{"formula": "O vacancy holding two H in amorphous InGaZnO₄ (cooled at 270 K/ps)", "case": "mean across sites", "xc": "HISS + transition-state theory with r2SCAN prefactors", "remark": "a learned potential made the glass; not checked against measurements", "common logarithm of the jump frequency in s⁻¹ for the lowest-barrier H migration step among metal cations, charge state 0, at 100 °C": -0.3, "common logarithm of the jump frequency in s⁻¹ for the lowest-barrier H migration step among metal cations, charge state 0, at 250 °C": 3.5, "common logarithm of the jump frequency in s⁻¹ for the lowest-barrier H migration step among metal cations, charge state 0, at 400 °C": 5.6}
{"formula": "clean Si(100)-p(2×2) with buckled dimers", "case": "surface Si atom (bonded to H and 3 Si; 0.3 Å below the adsorbate-free surface's top heavy atom) beside reacted SiH3(NiPr2) (split into C6H16NSi (on Si) and H (on Si)), coverage = 0.85/nm2", "xc": "r2SCAN+rVV10", "remark": "other products may be lower", "Si–H bond length [Å]": 1.50, "min. Si-Si bond distance [Å]": 2.36, "maximum bond distance r_max(Si–Si) [Å]": 2.44}
{"formula": "α-Al₂O₃", "case": "hydrogen substituting for oxygen, defect charge -1, off-center H resembling an interstitial next to a vacancy, scattering by free carriers excluded, 1e20 defects per cm³, mean over crystal directions", "xc": "r2SCAN + T-matrix and Boltzmann transport", "remark": "this method missed its lab check on dopants that give free carriers", "lattice thermal conductivity at 300 K with defect scattering from the mass difference only [W m⁻¹ K⁻¹]": 39.1}
{"formula": "non-crystalline In–Ga–Zn oxide with [In]:[Ga]:[Zn] = 5:1:3", "case": "In atom (bonded to 5 O; 2.69 Å from the defect) at an O vacancy (charge +2; the missing O was bonded to 3 In and 1 Zn; nearest metals In at 2.3 Å, In at 2.7 Å, Zn at 2.7 Å, In at 2.8 Å and In at 3.4 Å)", "xc": "r2SCAN", "remark": "such values missed their lab check, which had only other elements; a learned potential made the glass; includes a lasting rearrangement of the glass", "nuclear quadrupole interaction constant C_Q(¹¹⁵In) [MHz]": -112, "quadrupole asymmetry parameter η": 0.26}
{"formula": "H₂O(aq) + In(OH)₂(NHInF(OH)(H₂O))(H₂O)(aq) → In(OH)₂(NH₂)(H₂O)(aq) + InF(OH)₂(H₂O)(aq)", "case": "pure water as a continuum only, non-dissociated solutes at 1 mol/L", "xc": "DLPNO-CCSD(T)/CBS//B3LYP-D4 plus ωB97M-V/SMD solvation", "remark": "checked against only a few measurements", "free-energy change ΔG from reactants to products at 25 °C [kJ/mol]": 5.0}
{"formula": "gas-phase reaction RuO3 → RuO2 + O", "xc": "CCSD(T)//PBE0-D3(BJ)", "remark": "not checked against measurements", "heat of reaction, ΔH, at 298 K [kJ/mol]": 438.5}
{"formula": "an O vacancy holding one H in amorphous In-Ga oxide (In:Ga = 1:2)", "case": "mean over sites", "xc": "HSE06 (relaxed in HSE06) + transition-state theory with r2SCAN prefactors", "remark": "a learned potential made the glass; not checked against measurements", "common logarithm of the jump frequency in s⁻¹ for the lowest-barrier H migration step among metal cations, charge state +1, at 100 °C": -5.7, "common logarithm of the jump frequency in s⁻¹ for the lowest-barrier H migration step among metal cations, charge state +1, at 250 °C": -0.3, "common logarithm of the jump frequency in s⁻¹ for the lowest-barrier H migration step among metal cations, charge state +1, at 400 °C": 2.7}
{"formula": "yttrium aluminum garnet (Al₅O₁₂Y₃)", "case": "ruthenium substituting for aluminum, Wyckoff 16a site, 6-fold coordinated by O, mean neighbour distance 1.92 Å", "xc": "r2SCAN", "shortest Ru–O bond length, q = -1 [Å]": 2.13, "displacement of Ru from the lattice site in charge state -1 [Å]": 0.01}
{"formula": "β-Ga₂O₃", "case": "titanium substituting for gallium, defect of charge +1 on the octahedral gallium site, ignoring scattering by free electrons and holes, mean over crystal directions", "xc": "r2SCAN + T-matrix and Boltzmann transport", "remark": "this method missed its lab check on dopants that give free carriers; the defect's scattering is probably a little low; the change in the bonds probably reaches beyond the atoms calculated", "defect concentration for a 10% reduction in lattice thermal conductivity at 300 K [per cm³]": 2.6e+20}
{"formula": "L10 GaTi", "xc": "RPBE", "remark": "not checked against measurements", "squared Drude plasma frequency (ħω_p)² along a [eV²]": 25.7, "(ħω_p,c)² [eV²]": 17.5}
{"formula": "the gas-phase dissociation AlF3(CO)⁺ (in loosely held pieces) → AlF2(CO)⁺ + F", "xc": "ωB97M-V//ωB97X-D3(BJ)", "remark": "not checked against measurements; DFT may falsely share the charge between the ion's pieces", "dissociation energy D_0 [eV]": 1.37}
{"formula": "excess Mo atom dissolved in fluorosilicate glass (SiOF) at 7% F", "case": "q = +1, E_F = E_g/2 above the VBM, average of the lowest-energy sites of all cells", "xc": "r2SCAN+rVV10 on r2SCAN geometries", "remark": "not checked against measurements; the glass is a bond-switching model", "dissolution energy relative to bulk Mo [eV]": 4.22, "solution energy relative to a free Mo atom [eV]": -1.77}
{"formula": "thermal ALD of MoSi2 on Si-terminated tetragonal MoSi2(112) from Mo(N(CH3)2)4, then SiCl4, then H2", "case": "doses: 10 Pa for 2 s then 100 Pa for 10 s then 100 Pa for 10 s, with 5 s purges", "xc": "a mean-field microkinetic model on r2SCAN+rVV10//rev-vdW-DF2 (worse than guessing on published processes)", "remark": "this model missed its lab check; growth from the precursor alone may be false; the model has no sink for the precursor's carbon, so any that stays limits growth; unlimited, CVD-like growth from an endless supply of gas, off the film's composition, with solid Mo2C favoured", "net growth per cycle (GPC) of Mo at 300 °C [atoms/nm²]": 17, "net growth per cycle (GPC) of Si at 300 °C [atoms/nm²]": 0.0052, "net growth per cycle (GPC) of Mo at 400 °C [atoms/nm²]": 1100, "net growth per cycle (GPC) of Si at 400 °C [atoms/nm²]": 0.015}
{"formula": "aqueous conversion of [Co(C6H4O2)2]²⁻ (distorted tetrahedral, quartet, ligand bound by 4 phenolic O) to [Co(C6H4O2)(C6H5O2)(OH)]²⁻ (tetrahedral, quartet, ligand bound by 3 phenolic O, protonated at phenolic O)", "case": "balanced by liquid water; ligand, in any protonation state: catecholate", "xc": "ωB97M-V/SMD//B3LYP-D4 with no outer waters", "remark": "not checked against measurements", "standard free energy change ΔG° at 25 °C [kJ/mol]": 23.0}
{"formula": "the intermediate in the aqueous cleavage of the Si-O bond of Si(OH)2F-OSiH3 (a cluster model of SiO2) by OH⁻", "case": "no further explicit waters, etchant at 1 mol/L, associative path; at this point: adduct", "xc": "B3LYP-D4/C-PCM", "Si(central)–O(leaving) bond length [Å]": 1.746}
{"formula": "pristine TiN(100) compared to amorphous Si₃N₄ bearing NH₂ (4.3 nm⁻²) and NH (4.3 nm⁻²)", "case": "initial uptake of (2,4-dimethylpentadienyl)(ethylcyclopentadienyl)ruthenium after the inhibitor aniline (100 Pa; a full layer wherever it stays), precursor partial pressure 10 Pa", "xc": "transition-state theory on rev-vdW-DF2//r2SCAN+rVV10 (no better than guessing on published processes)", "remark": "this method missed its lab check on sticking probabilities; first steps on ideal surfaces, not a film's selectivity; one patch of a glass that a learned potential made; the limits are for a further step that takes 1 s or no time; the slab has a lower form; this approach missed its lab check on selectivity; uptake on Si3N4 may be too low; uptake on TiN(100) is rough", "lower bound on log₁₀(r_TiN(100)/r_Si₃N₄) at 150 °C": -57.4, "log10(r_TiN(100)/r_Si₃N₄) upper bound (150 °C)": -50.1}